Simulation summary

Zr5Sn3C (P63/mcm), geometry optimized at the r²SCAN level by HSE06 + Boltzmann transport with a constant mean free path (remark: the same calculation in r2SCAN missed its lab check; so anisotropic that a polycrystal's value can lie far from the mean) -> normal Hall coefficient at 295 K (low field along a, negative for n-type conduction) -1.83 ×10⁻¹⁰ m³/C, low-field ordinary Hall coefficient RH at 295 K for B ∥ c -8.39 ×10⁻¹⁰ m³/C, direction-averaged initial slope dρ_H/dB of the ordinary Hall resistivity at 295 K (negative if electron-like) -4.01 ×10⁻¹⁰ m³/C
MgPt5P (P4/mmm), geometry optimized at the r²SCAN level by LAK + Boltzmann transport with a constant mean free path (remark: the same calculation in r2SCAN missed its lab check) -> normal Hall coefficient at 295 K (low field along a, negative for n-type conduction) 5.45 ×10⁻¹⁰ m³/C, low-field ordinary Hall coefficient RH at 295 K for B ∥ c 1.79 ×10⁻¹⁰ m³/C, direction-averaged initial slope dρ_H/dB of the ordinary Hall resistivity at 295 K (negative if electron-like) 4.23 ×10⁻¹⁰ m³/C
rock salt yttrium monoantimonide, geometry optimized at the r²SCAN level by LAK + Boltzmann transport with a constant relaxation time (remark: the same calculation in r2SCAN missed its lab check on Hall coefficients for a constant mean free path; without dispersion, so weakly bound layers or chains may lie too far apart; the mean Hall coefficient's sign depends on the scattering that is assumed) -> low-field ordinary Hall constant at 295 K (positive if hole-like) 6.33 ×10⁻¹⁰ m³/C
AuCu3-type LuPd3, geometry optimized at the r²SCAN level by HSE06 + Boltzmann transport with a constant mean free path (remark: the same calculation in r2SCAN missed its lab check) -> low-field ordinary Hall constant at 295 K (positive if hole-like) 1.39 ×10⁻¹⁰ m³/C
LiPtIn2 (Fm-3m), geometry optimized at the r²SCAN level by HSE06 + Boltzmann transport with a constant mean free path (remark: the same calculation in r2SCAN missed its lab check) -> low-field ordinary Hall constant at 295 K (positive if hole-like) 2.48 ×10⁻¹⁰ m³/C
CsCl-type LiHg, geometry optimized at the r²SCAN level by HSE06 + Boltzmann transport with a constant relaxation time (remark: the same calculation in r2SCAN missed its lab check on Hall coefficients for a constant mean free path) -> low-field ordinary Hall constant at 295 K (positive if hole-like) -0.865 ×10⁻¹⁰ m³/C
dimolybdenum nitride (I41/amd), geometry optimized at the r²SCAN level by r2SCAN with spin–orbit coupling + Boltzmann transport with a constant relaxation time (remark: the same calculation in r2SCAN missed its lab check on Hall coefficients for a constant mean free path; the lattice has imaginary phonons at 295 K in one or more functionals) -> normal Hall coefficient at 295 K (low field along a, negative for n-type conduction) -0.997 ×10⁻¹⁰ m³/C, low-field ordinary Hall coefficient RH at 295 K for B ∥ c -1.30 ×10⁻¹⁰ m³/C, direction-averaged initial slope dρ_H/dB of the ordinary Hall resistivity at 295 K (negative if electron-like) -1.10 ×10⁻¹⁰ m³/C
LaSn2 (Cmmm), geometry optimized at the r²SCAN level, axis convention a < c < b by HSE06 + Boltzmann transport with a constant relaxation time (remark: the same calculation in r2SCAN missed its lab check on Hall coefficients for a constant mean free path) -> normal Hall coefficient at 295 K (low field along a, negative for n-type conduction) 5.93 ×10⁻¹⁰ m³/C, normal Hall coefficient at 295 K (low field along b, negative for n-type conduction) -4.79 ×10⁻¹⁰ m³/C, low-field ordinary Hall coefficient RH at 295 K for B ∥ c 2.50 ×10⁻¹⁰ m³/C, direction-averaged initial slope dρ_H/dB of the ordinary Hall resistivity at 295 K (negative if electron-like) 1.21 ×10⁻¹⁰ m³/C
NbRh (P2/m), r2SCAN-relaxed structure, b < a < c by LAK + Boltzmann transport with a constant mean free path (remark: the same calculation in r2SCAN missed its lab check; the lattice has imaginary phonons at 295 K in one or more functionals) -> direction-averaged initial slope dρ_H/dB of the ordinary Hall resistivity at 295 K (negative if electron-like) 0.637 ×10⁻¹⁰ m³/C
LiC6 (P6/mmm), r2SCAN structure by r2SCAN + Boltzmann transport with a constant relaxation time (remark: this method missed its lab check on Hall coefficients for a constant mean free path; so anisotropic that a polycrystal's value can lie far from the mean) -> normal Hall coefficient at 295 K (low field along a, negative for n-type conduction) -2.73 ×10⁻¹⁰ m³/C, low-field ordinary Hall coefficient RH at 295 K for B ∥ c 0.520 ×10⁻¹⁰ m³/C, direction-averaged initial slope dρ_H/dB of the ordinary Hall resistivity at 295 K (negative if electron-like) -1.64 ×10⁻¹⁰ m³/C
Cu2Mo3Se4 (P-1), relaxed using the r2SCAN functional, a the shortest axis and c the longest by r2SCAN + Boltzmann transport with a constant mean free path (remark: this method missed its lab check; the mean Hall coefficient's sign depends on the scattering that is assumed; the bands' parts of the mean Hall coefficient nearly cancel, so unequal scattering could change even its sign; so anisotropic that a polycrystal's value can lie far from the mean) -> direction-averaged initial slope dρ_H/dB of the ordinary Hall resistivity at 295 K (negative if electron-like) 10.8 ×10⁻¹⁰ m³/C
L12 PdCu3 (Pm-3m), r2SCAN structure by r2SCAN + Boltzmann transport with a constant mean free path (remark: this method missed its lab check) -> low-field ordinary Hall constant at 295 K (positive if hole-like) -0.437 ×10⁻¹⁰ m³/C
ScRu6P4 (P-6m2), r2SCAN structure by PBEsol + Boltzmann transport with a constant relaxation time (remark: the same calculation in r2SCAN missed its lab check on Hall coefficients for a constant mean free path; a component's sign depends on the scattering that is assumed; so anisotropic that a polycrystal's value can lie far from the mean) -> normal Hall coefficient at 295 K (low field along a, negative for n-type conduction) -0.757 ×10⁻¹⁰ m³/C, low-field ordinary Hall coefficient RH at 295 K for B ∥ c 3.14 ×10⁻¹⁰ m³/C, direction-averaged initial slope dρ_H/dB of the ordinary Hall resistivity at 295 K (negative if electron-like) 0.541 ×10⁻¹⁰ m³/C
YCoGa5 (P4/mmm), geometry optimized at the r²SCAN level by HSE06 + Boltzmann transport with a constant relaxation time (remark: the same calculation in r2SCAN missed its lab check on Hall coefficients for a constant mean free path; the mean Hall coefficient's sign depends on the scattering that is assumed) -> normal Hall coefficient at 295 K (low field along a, negative for n-type conduction) 0.290 ×10⁻¹⁰ m³/C, low-field ordinary Hall coefficient RH at 295 K for B ∥ c -2.62 ×10⁻¹⁰ m³/C, direction-averaged initial slope dρ_H/dB of the ordinary Hall resistivity at 295 K (negative if electron-like) -0.679 ×10⁻¹⁰ m³/C
Na2Ca2Ta3O10 (I4/mmm), geometry optimized at the r²SCAN level by LAK + Boltzmann transport with a constant relaxation time (remark: the same calculation in r2SCAN missed its lab check on Hall coefficients for a constant mean free path; the mean Hall coefficient's sign depends on the scattering that is assumed; may not be converged; so anisotropic that a polycrystal's value can lie far from the mean; numerically unsure, as it hardly conducts in one direction) -> normal Hall coefficient at 295 K (low field along a, negative for n-type conduction) 22.3 ×10⁻¹⁰ m³/C, low-field ordinary Hall coefficient RH at 295 K for B ∥ c -14.3 ×10⁻¹⁰ m³/C, direction-averaged initial slope dρ_H/dB of the ordinary Hall resistivity at 295 K (negative if electron-like) 10.1 ×10⁻¹⁰ m³/C
V2GaC (P63/mmc), r2SCAN structure by r2SCAN with spin–orbit coupling + Boltzmann transport with a constant relaxation time (remark: the same calculation in r2SCAN missed its lab check on Hall coefficients for a constant mean free path) -> normal Hall coefficient at 295 K (low field along a, negative for n-type conduction) -3.35 ×10⁻¹⁰ m³/C, low-field ordinary Hall coefficient RH at 295 K for B ∥ c 0.093 ×10⁻¹⁰ m³/C, direction-averaged initial slope dρ_H/dB of the ordinary Hall resistivity at 295 K (negative if electron-like) -2.20 ×10⁻¹⁰ m³/C
Cu4Al (P213), r2SCAN structure by PBEsol + Boltzmann transport with a constant mean free path (remark: the same calculation in r2SCAN missed its lab check; the mean Hall coefficient's sign depends on the scattering that is assumed) -> low-field ordinary Hall constant at 295 K (positive if hole-like) 2.99 ×10⁻¹⁰ m³/C
potassium-intercalated graphite (KC8), relaxed using the r2SCAN functional, a the shortest axis and c the longest by PBEsol + Boltzmann transport with a constant relaxation time (remark: the same calculation in r2SCAN missed its lab check on Hall coefficients for a constant mean free path; a component's sign depends on the scattering that is assumed; so anisotropic that a polycrystal's value can lie far from the mean) -> normal Hall coefficient at 295 K (low field along a, negative for n-type conduction) -6.04 ×10⁻¹⁰ m³/C, normal Hall coefficient at 295 K (low field along b, negative for n-type conduction) 1.67 ×10⁻¹⁰ m³/C, low-field ordinary Hall coefficient RH at 295 K for B ∥ c 2.03 ×10⁻¹⁰ m³/C, direction-averaged initial slope dρ_H/dB of the ordinary Hall resistivity at 295 K (negative if electron-like) -0.782 ×10⁻¹⁰ m³/C
Hf2Cd (I4/mmm), geometry optimized at the r²SCAN level by PBEsol + Boltzmann transport with a constant relaxation time (remark: the same calculation in r2SCAN missed its lab check on Hall coefficients for a constant mean free path; a component's sign depends on the scattering that is assumed) -> normal Hall coefficient at 295 K (low field along a, negative for n-type conduction) 12.8 ×10⁻¹⁰ m³/C, low-field ordinary Hall coefficient RH at 295 K for B ∥ c 0.586 ×10⁻¹⁰ m³/C, direction-averaged initial slope dρ_H/dB of the ordinary Hall resistivity at 295 K (negative if electron-like) 8.75 ×10⁻¹⁰ m³/C
rock salt lanthanum monotelluride (Fm-3m) by PBEsol + Boltzmann transport with electron-phonon scattering (remark: the same calculation in r2SCAN missed its lab check on Hall coefficients for a constant mean free path; without dispersion, so weakly bound layers or chains may lie too far apart) -> low-field ordinary Hall constant at 295 K (positive if hole-like) -3.78 ×10⁻¹⁰ m³/C, phonon-limited μH(295 K) 17 cm²/(V s)
LaCu4P3 (P4/nmm), geometry optimized at the r²SCAN level by PBEsol + Boltzmann transport with a constant mean free path (remark: the same calculation in r2SCAN missed its lab check; a component's sign depends on the scattering that is assumed) -> normal Hall coefficient at 295 K (low field along a, negative for n-type conduction) 14.3 ×10⁻¹⁰ m³/C, low-field ordinary Hall coefficient RH at 295 K for B ∥ c 2.02 ×10⁻¹⁰ m³/C, direction-averaged initial slope dρ_H/dB of the ordinary Hall resistivity at 295 K (negative if electron-like) 10.2 ×10⁻¹⁰ m³/C
LaOsSi3 (I4mm), geometry optimized at the r²SCAN level by LAK + Boltzmann transport with a constant relaxation time (remark: the same calculation in r2SCAN missed its lab check on Hall coefficients for a constant mean free path) -> normal Hall coefficient at 295 K (low field along a, negative for n-type conduction) 2.44 ×10⁻¹⁰ m³/C, low-field ordinary Hall coefficient RH at 295 K for B ∥ c 2.53 ×10⁻¹⁰ m³/C, direction-averaged initial slope dρ_H/dB of the ordinary Hall resistivity at 295 K (negative if electron-like) 2.47 ×10⁻¹⁰ m³/C
L10 MgIn, geometry optimized at the r²SCAN level by HSE06 + Boltzmann transport with a constant mean free path (remark: the same calculation in r2SCAN missed its lab check; the mean Hall coefficient's sign depends on the scattering that is assumed) -> normal Hall coefficient at 295 K (low field along a, negative for n-type conduction) -0.316 ×10⁻¹⁰ m³/C, low-field ordinary Hall coefficient RH at 295 K for B ∥ c -0.100 ×10⁻¹⁰ m³/C, direction-averaged initial slope dρ_H/dB of the ordinary Hall resistivity at 295 K (negative if electron-like) -0.244 ×10⁻¹⁰ m³/C
Hf3Cu4Si4 (Immm), relaxed using the r2SCAN functional, a the shortest axis and c the longest by HSE06 + Boltzmann transport with a constant relaxation time (remark: the same calculation in r2SCAN missed its lab check on Hall coefficients for a constant mean free path) -> normal Hall coefficient at 295 K (low field along a, negative for n-type conduction) 0.210 ×10⁻¹⁰ m³/C, normal Hall coefficient at 295 K (low field along b, negative for n-type conduction) 3.37 ×10⁻¹⁰ m³/C, low-field ordinary Hall coefficient RH at 295 K for B ∥ c 7.78 ×10⁻¹⁰ m³/C, direction-averaged initial slope dρ_H/dB of the ordinary Hall resistivity at 295 K (negative if electron-like) 3.79 ×10⁻¹⁰ m³/C
FeSi-type PdAl, geometry optimized at the r²SCAN level by LAK + Boltzmann transport with a constant relaxation time (remark: the same calculation in r2SCAN missed its lab check on Hall coefficients for a constant mean free path) -> low-field ordinary Hall constant at 295 K (positive if hole-like) 2.19 ×10⁻¹⁰ m³/C
ZrNbP (Pnma), r2SCAN-relaxed structure, b < a < c by LAK + Boltzmann transport with a constant mean free path (remark: the same calculation in r2SCAN missed its lab check) -> normal Hall coefficient at 295 K (low field along a, negative for n-type conduction) -3.64 ×10⁻¹⁰ m³/C, normal Hall coefficient at 295 K (low field along b, negative for n-type conduction) -1.81 ×10⁻¹⁰ m³/C, low-field ordinary Hall coefficient RH at 295 K for B ∥ c -6.82 ×10⁻¹⁰ m³/C, direction-averaged initial slope dρ_H/dB of the ordinary Hall resistivity at 295 K (negative if electron-like) -4.09 ×10⁻¹⁰ m³/C
Y3Rh2Si3 (Cmcm), relaxed using the r2SCAN functional, a the shortest axis and c the longest by LAK + Boltzmann transport with a constant relaxation time (remark: the same calculation in r2SCAN missed its lab check on Hall coefficients for a constant mean free path; the mean Hall coefficient's sign depends on the scattering that is assumed) -> normal Hall coefficient at 295 K (low field along a, negative for n-type conduction) 0.585 ×10⁻¹⁰ m³/C, normal Hall coefficient at 295 K (low field along b, negative for n-type conduction) 0.316 ×10⁻¹⁰ m³/C, low-field ordinary Hall coefficient RH at 295 K for B ∥ c 3.54 ×10⁻¹⁰ m³/C, direction-averaged initial slope dρ_H/dB of the ordinary Hall resistivity at 295 K (negative if electron-like) 1.48 ×10⁻¹⁰ m³/C
BaMg4Si3 (P4/mmm), geometry optimized at the r²SCAN level by r2SCAN + Boltzmann transport with a constant relaxation time (remark: this method missed its lab check on Hall coefficients for a constant mean free path) -> normal Hall coefficient at 295 K (low field along a, negative for n-type conduction) 49.5 ×10⁻¹⁰ m³/C, low-field ordinary Hall coefficient RH at 295 K for B ∥ c -70.8 ×10⁻¹⁰ m³/C, direction-averaged initial slope dρ_H/dB of the ordinary Hall resistivity at 295 K (negative if electron-like) 9.40 ×10⁻¹⁰ m³/C
CaNi4Sn2 (I4/mcm), geometry optimized at the r²SCAN level by r2SCAN + Boltzmann transport with a constant mean free path (remark: this method missed its lab check; so anisotropic that a polycrystal's value can lie far from the mean) -> normal Hall coefficient at 295 K (low field along a, negative for n-type conduction) -2.29 ×10⁻¹⁰ m³/C, low-field ordinary Hall coefficient RH at 295 K for B ∥ c -3.68 ×10⁻¹⁰ m³/C, direction-averaged initial slope dρ_H/dB of the ordinary Hall resistivity at 295 K (negative if electron-like) -2.75 ×10⁻¹⁰ m³/C
hcp caesium by r2SCAN + Boltzmann transport with electron-phonon scattering (remark: this method missed its lab check on Hall coefficients for a constant mean free path) -> normal Hall coefficient at 295 K (low field along a, negative for n-type conduction) -7.81 ×10⁻¹⁰ m³/C, low-field ordinary Hall coefficient RH at 295 K for B ∥ c -7.46 ×10⁻¹⁰ m³/C, direction-averaged initial slope dρ_H/dB of the ordinary Hall resistivity at 295 K (negative if electron-like) -7.69 ×10⁻¹⁰ m³/C, Hall mobility μH limited by electron-phonon scattering (T = 295 K, from orientationally averaged quantities) 110 cm²/(V s)
ZrPtGa (P-62m), geometry optimized at the r²SCAN level by HSE06 + Boltzmann transport with a constant mean free path (remark: the same calculation in r2SCAN missed its lab check; so anisotropic that a polycrystal's value can lie far from the mean; numerically unsure, as it hardly conducts in one direction) -> normal Hall coefficient at 295 K (low field along a, negative for n-type conduction) 0.125 ×10⁻¹⁰ m³/C, low-field ordinary Hall coefficient RH at 295 K for B ∥ c -21.9 ×10⁻¹⁰ m³/C, direction-averaged initial slope dρ_H/dB of the ordinary Hall resistivity at 295 K (negative if electron-like) -7.20 ×10⁻¹⁰ m³/C
HfV2H4 (I41/a), geometry optimized at the r²SCAN level by r2SCAN with spin–orbit coupling + Boltzmann transport with a constant relaxation time (remark: the same calculation in r2SCAN missed its lab check on Hall coefficients for a constant mean free path) -> normal Hall coefficient at 295 K (low field along a, negative for n-type conduction) -0.031 ×10⁻¹⁰ m³/C, low-field ordinary Hall coefficient RH at 295 K for B ∥ c -1.41 ×10⁻¹⁰ m³/C, direction-averaged initial slope dρ_H/dB of the ordinary Hall resistivity at 295 K (negative if electron-like) -0.491 ×10⁻¹⁰ m³/C